DFT (r2SCAN) run on diamond cubic Si in Fd-3m, interstitial C next to interstitial F, charge 0, Cs symmetry finished: defect bond length d_F-Si from a single-k-point calculation in the 64-site supercell = 1.652 angstrom, C–Si separation averaged over 2 neighbours of the defect's carbon atom (64-site supercell, single-k-point sampling) = 1.813 angstrom, total magnetic moment (spin contribution) = 1 Bohr magnetons
PBEsol at r2SCAN's lattice run on alpha-quartz SiO₂ in P3₂21, No. 154, F replacing O next to a Si vacancy, charge state 0, C1 symmetry finished: F-Si bond distance at the defect site = 1.578 angstrom, d(O–O) at the defect = 1.445 angstrom